Simulation summary

Crystal; System; Theory; Remark; Result
α-cristobalite SiO2(101) with a surface fluorine density of 4.9 nm⁻²; etch step (*O)3SiF + CF4(g) → (*O)2SiF2 + *OCF3 (CF4 breaking the Si-O back bond), in-plane cell area of 1.63 nm²; r2SCAN+rVV10; not checked against measurements; "adsorption energy ΔE_ads of the unreacted species (more negative = more strongly bound) -0.24 eV; energy of reaction (infinitely separated reactants to product) 0.38 eV"
H-passivated Si(111); "reaction GaCl3(g) + H* → GaCl2* + HCl(g) (exchange with a surface group; the two bonds swap partners) at a surface Si atom, surface supercell of 1.15 nm²"; HSE06-D3(BJ)//r2SCAN+rVV10; not checked against measurements; "E_ads of the unreacted molecule (negative = bound) -0.73 eV; reaction energy ΔE, separated reactants → separated products 0.00 eV; energy of the adsorbed products relative to the separated reactants, before desorption -0.34 eV; E_des (product) 0.34 eV"